DFT results

BaTiO₃ (perovskite, 8 f.u.) with Ti-for-Ba substitution (×1) and Ba vacancy (×1), 0 K clamped monodomain response, lowest-energy atomic arrangement found, zero-stress geometry in Pm, axes a_pc ≤ b_pc ≤ c_pc
functional: DFT (PBEsol)
remark: the same calculation in r2SCAN+rVV10 missed its lab check; the cell is polar, so this may be a frozen ferroelectric's response
dielectric constant along a between fields of ±1 MV/cm: 58.0
induced polarization P_ind (1 MV/cm, E ∥ a): 5.05 μC/cm²
energy-storage density W at E = 1 MV/cm (E ∥ a): 2.18 J/cm³